Computed values

According to PET-MAD-S 1.6 (machine-learned potential), a Mo substitutional on Hf (MoHf) (13-fold site) in hafnium telluride (Hf3Te2) (I4/mmm, tetragonal) (1 out of 15) (remark: doubtful: it includes the strain energy of another functional's geometry) has a ΔE_sub of 1.4 eV.

According to rMS-RPBEl, Na substituting for Rb in Cs3RbK2Bi2 (P3m1) (1 in 4) (remark: doubtful: it includes the strain energy of another functional's geometry) has a ΔE_sub of 0.2 eV.

According to DFT-LDA, N substituting for C (site 4 of 4) in Ta7NbC4 (P3m1) (1 in 16) (remark: doubtful: it includes the strain energy of another functional's geometry) has a ΔE_sub of -1.6 eV.

At the HSE level, a Sb substitutional on S (SbS) in scandium indium sulfide (ScInS2) (P63/mmc, hexagonal) (1 out of 16) (remark: doubtful: the cells may differ in a second way, such as a distortion that only some of them made, so their differences needn't come from the stated change) shows a ΔE_sub of 2.8 eV.

According to HSE, W substituting for Au in delta-AuSn (P63/mmc) (1 in 16) has a ΔE_sub of 2.7 eV.

At the SOGGA level, an Ag substitutional on Mn (AgMn) (next to 3 Br and 3 Cl) in Mn2Cl2BrI (Cm, monoclinic) (1 out of 8) (remark: doubtful: it includes the strain energy of another functional's geometry) shows a ΔE_sub of 1.4 eV.

According to DFT-LDA, Au substituting for Zn in LaZnSi (P-6m2) (1 in 8) (remark: doubtful: it includes the strain energy of another functional's geometry) has a ΔE_sub of -0.6 eV.

According to r²SCAN+D3(BJ)-ATM, a Ga substitutional on Cd (GaCd) (site 5 of 6) in Cd6SSe2Te3 (Cm, monoclinic) (1 out of 18) (remark: doubtful: it includes the strain energy of another functional's geometry) has a ΔE_sub of 1.2 eV.

According to GGA-PBEsol, substitutional Ir (IrRh) in Rh (Fm-3m, cubic) (1 out of 27) has a ΔE_sub of -0.1 eV.

According to PET-OMat-S (machine-learned potential), a Sb substitutional on Ge (SbGe) (site 2 of 3) in Ge5Te6 (C2/m, monoclinic) (1 out of 15) (remark: doubtful: it includes the strain energy of another functional's geometry) has a ΔE_sub of -0.3 eV.

At the HSE level, a Lu substitutional on vanadium (Lu_V) (12-fold site) in vanadium selenide (V5Se4) (I4/m, tetragonal) (1 out of 15) (remark: doubtful: it includes the strain energy of another functional's geometry) shows a ΔE_sub of 1.4 eV.

At the SOGGA level, a Rb substitutional on Ba (RbBa) in BaHOI (Pnma, orthorhombic) (1 out of 8) (remark: doubtful: it includes the strain energy of another functional's geometry) shows a ΔE_sub of 4.3 eV.

At the r²SCAN+SOC level, a Li substitutional on Ga (LiGa) (site 1 of 3) in intermetallic Zr3Ga5 (Cmcm, orthorhombic) (1 out of 20) (remark: doubtful: it includes the strain energy of another functional's geometry) shows a ΔE_sub of 0.6 eV.

According to r²SCAN, a Ca substitutional on Na (CaNa) in sodium silver phosphide (Na2AgP) (Cmcm, orthorhombic) (1 out of 16) has a ΔE_sub of -0.4 eV.

According to DFT-LDA, a Re substitutional on W (ReW) in α-WO3 (P4/nmm, tetragonal) (1 out of 8) (remark: doubtful: it includes the strain energy of another functional's geometry) has a ΔE_sub of 1.9 eV.

At the GGA-PBEsol level, a Hf substitutional on Ti (Hf_Ti) in intermetallic TiV5 (C2/m, monoclinic) (1 out of 4) shows a ΔE_sub of 0.4 eV.

At the GGA-PBEsol level, a Ti substitutional on Zn (TiZn) in zinc molybdenum oxide (ZnMoO4) (P2/c, monoclinic) (1 out of 4) shows a ΔE_sub of -3.1 eV.

At the PET-OMAD-S (machine-learned potential) level, a Sn substitutional on As (SnAs) (site 1 of 4) in hafnium nickel arsenide (Hf3Ni4As4) (P1, triclinic) (1 out of 12) shows a ΔE_sub of 1.0 eV.

At the r²SCAN level, a Sb substitutional on S (SbS) in ordered HgS0.25Se0.75 (P3m1, trigonal) (1 out of 4) shows a ΔE_sub of 1.2 eV.

At the r²SCAN level, Co substituting for Ni (site 4 of 4) in TiMoNi4Si9 (Cm) (1 in 12) shows a ΔE_sub of -0.4 eV.

At the BEEF-vdW level, a S substitutional on Se (SSe) (site 2 of 2) in La8GeSe7 (I4/mmm, tetragonal) (1 out of 14) (remark: doubtful: it includes the strain energy of another functional's geometry) shows a ΔE_sub of -0.4 eV.

At the r²SCAN level, a Sb substitutional on Bi (SbBi) (next to 4 Se and 2 Te) in Bi3TeSe3 (P21/m, monoclinic) (1 out of 12) shows a ΔE_sub of 0.2 eV.

At the BLYP level, a Cd substitutional on W (CdW) in D019 WIr3 (P63/mmc, hexagonal) (1 out of 6) (remark: doubtful: it includes the strain energy of another functional's geometry) shows a ΔE_sub of 1.5 eV.

According to GGA-PBEsol, a Si substitutional on Se (SiSe) in wurtzite MgSe (P63mc, hexagonal) (1 out of 36) has a ΔE_sub of 5.3 eV.